Simulation summary

ordered PbSe0.5Te0.5 [P4mm, No. 99]
functional: PBEsol
V/N: 31 Å³/atom